Si, Te_Si-N_i complex, charge +1, Cs symmetry, local vibrational mode: the 2nd highest of 3
functional: r2SCAN
ν_harm: 682 cm⁻¹
harmonic mode frequency ω (64-site supercell, Brillouin zone sampled at one point): 692 cm⁻¹
harmonic LVM frequency (defect nitrogen as ¹⁵N instead of ¹⁴N): 668 cm⁻¹
harmonic LVM frequency ω with one ³⁰Si instead of ²⁸Si at a distance of 1.74 Å from the defect N atom: 677 cm⁻¹

amorphous SiO2 with 4.1 OH per nm², band of the twist of CH2 bonded to C and Si (mixed with the rock of CH3 bonded to C; the lower in wavenumber of 2 such; one mode per cell) at the reacting site after the step O-H* + Si(nPr)Cl3 → O-Si(nPr)Cl2* + HCl, 1.5 nm² cell
functional: rev-vdW-DF2
remark: such values missed their lab check in r2SCAN+rVV10; one small patch, and a learned potential made the glass; the product may have lower forms
ν̃_harm: 986 cm⁻¹

β-phase Si3N4 (0001) surface with areal densities of 6.0 NH2/nm² and 6.0 NH/nm², band of the antisymmetric C-H stretch of CH3 bonded to N (the higher in wavenumber of 2 such; 3 modes per cell) at the reacting site after the step N-H* + SiMe2(NMe2)2 → N-SiMe(NMe2)2* + CH4, cell area 1.5 nm²
functional: PBEsol
remark: such values missed their lab check in r2SCAN+rVV10; the product may have lower forms
intensity-weighted harmonic frequency ΣI_iω_i/ΣI_i: 3018 cm⁻¹

HfO2 [Pca21], Si on Hf's site next to Si on Hf's site, charge 0, C1 symmetry, local vibrational mode: the 2nd highest of 2 found about its light atoms, mostly of atoms other than the defect's Si and Si
functional: r2SCAN
remark: its lab check passed, but had no case like this; less sure, as it changed much in a smaller cell; may lie within the host's longitudinal optical band
ν_harm: 798 cm⁻¹
mode wavenumber in the harmonic approximation when both Si atoms in the defect are ³⁰Si rather than ²⁸Si: 798 cm⁻¹